With r2SCAN+rVV10, we obtain for 1L PbSnSeTe (SnS-type, top Sn/Te, bottom Pb/Se) (geometry optimization started from a polar phase) (remark: not checked against measurements) a lattice period along the armchair axis of 4.478 Å, a length of the zigzag lattice vector of 4.440 Å, a vertical centre-to-centre distance between the highest and lowest atoms of 2.96 Å, an armchair component of the polar cation displacement of 0.137 Å, a 2D in-plane polarisation of 124 pC/m and a ΔV (vacuum above minus vacuum below) of -0.525 V.
Calculations on SnS-type Janus monolayer SiGeTe₂ having Si–Te atoms on the top face and Ge–Te atoms on the bottom face (geometry optimization started from a polar phase) with DFT (LDA) (remark: not checked against measurements; another form is lower than the polar one) yield a lattice period along the armchair axis of 4.175 Å, a length of the zigzag lattice vector of 4.096 Å, a vertical centre-to-centre distance between the highest and lowest atoms of 2.95 Å, an armchair component of the polar cation displacement of 0.210 Å and a ΔV (vacuum above minus vacuum below) of -0.130 V.